Computed values

Task: estimate the HSE06 result for Ti2ZrMoSe6S2 (C2).
Answer: net spin moment 0.17 μ_B/atom

Q: What does AM05 give for the neutral V_O defect (3-fold site) in Cs4Sb2O5 (Cm) (44-atom cell, from the pure elements) (remark: doubtful: it includes the strain energy of another functional's geometry)?
A: The formation enthalpy is 2.89 eV.